{"formula": "amorphous SiO2 bearing 2.1 trimethylsiloxy groups and 2.1 OH groups per nm²", "case": "etch step (*O)3Si(OSi(CH3)3) + H2O(g) → (*O)2Si(OH)(OSi(CH3)3) + *OH (H2O breaking the Si-O back bond), at the Si that starts bonded to O at 1.59, O at 1.61, O at 1.65 and O at 1.65 Å, whose 1.65 Å bond breaks, 1.45 nm² cell", "xc": "r2SCAN+rVV10", "remark": "one patch of a glass that a learned potential made; one site of one small amorphous model; charges from the smooth valence density", "QTAIM charge of the reacting Si atom in the transition state [e]": 3.22, "QTAIM charge of the reacting H atom in the transition state [e]": 0.70}